Task: estimate the r2SCAN with HSE06 band edges result for interstitial N in InAl3P4 (P-43m) (an ordered alloy) (remark: a lower state may be missing; a charge may not be stable).
Answer: highest stable charge 2 e

Task: estimate the DD-RSH-CAM result for an interstitial Na atom in cubic La₂O₃ (Ia3̄) (remark: a lower state may be missing; this method missed its lab check).
Answer: highest stable charge 1 e and lowest stable charge 0.00 e

Q: What does r2SCAN with HSE06 band edges give for interstitial Au in zinc-blende AlP (F-43m) (remark: a lower state may be missing; a further charge may be stable)?
A: The highest stable charge is 1 e and the lowest stable charge is 0.00 e.

Task: estimate the r2SCAN with HSE06 band edges result for a Ge dopant on a Zn site in cubic ZnS.
Answer: highest stable charge 2 e and lowest stable charge 0.00 e

Task: estimate the HSE06 result for a Sr dopant on a Ti site in tetragonal TiBaO₃ (remark: the perfect host is probably unstable at 0 K; a further charge may be stable).
Answer: highest stable charge 0.00 e and lowest stable charge -2 e

Q: What does r2SCAN with HSE06 band edges give for a Cr dopant on a Zn site in orthorhombic ordered Mg₀.₅Zn₀.₅O (Pmc2₁) (an ordered alloy) (remark: a further charge may be stable; this method missed its lab check)?
A: The highest stable charge is 2 e and the lowest stable charge is 0.00 e.

Q: What does r2SCAN with HSE06 band edges give for an Au dopant on a Ti site in tausonite (TiSrO₃) (remark: a further charge may be stable)?
A: The highest stable charge is 1 e and the lowest stable charge is -3 e.

Task: estimate the DD-RSH-CAM result for a Be dopant on an In site in tetragonal ordered In₀.₅Al₀.₅P (P4̄m2) (remark: this method missed its lab check).
Answer: highest stable charge 0.00 e and lowest stable charge -1 e

Task: estimate the HSE06 result for an interstitial Fe atom in cubic ordered Ga₀.₇₅Al₀.₂₅P (P4̄3m) (an ordered alloy) (remark: a lower state may be missing; this method missed its lab check).
Answer: highest stable charge 2 e and lowest stable charge 0.00 e

Task: estimate the HSE06 result for a Ce dopant on a Sr site in orthorhombic Ta₂Bi₂SrO₉ (Cmc2₁) (remark: a further charge may be stable; not checked against measurements).
Answer: highest stable charge 2 e and lowest stable charge 0.00 e

Task: estimate the HSE06 result for Cr on Al's site in GaAl3P4 (P-43m) (an ordered alloy) (remark: this method missed its lab check).
Answer: highest stable charge 1 e and lowest stable charge -1 e

Task: estimate the r2SCAN with HSE06 band edges result for an interstitial F atom in cubic Sc₂O₃ (Ia3̄) (remark: a lower state may be missing; the guest may have taken a host atom's site; a further charge may be stable).
Answer: highest stable charge 1 e

Task: estimate the DD-RSH-CAM result for an interstitial W atom in alpha-MoO₃ (remark: a lower state may be missing; a further charge may be stable; this method missed its lab check).
Answer: highest stable charge 6 e and lowest stable charge 0.00 e

Task: estimate the r2SCAN with HSE06 band edges result for vanadium (V, which isn't a vacancy) on Ce's site in ceria (CeO2) (Fm-3m) (remark: this method missed its lab check).
Answer: highest stable charge 2 e and lowest stable charge -1 e

Task: estimate the DD-RSH-CAM result for an interstitial Mn atom in zinc-blende ZnTe (remark: a lower state may be missing; this method missed its lab check).
Answer: highest stable charge 2 e

Task: estimate the HSE06 result for an interstitial Ag atom in zinc-blende InSb (F4̄3m) (remark: a lower state may be missing; this method missed its lab check).
Answer: highest stable charge 1 e and lowest stable charge 0.00 e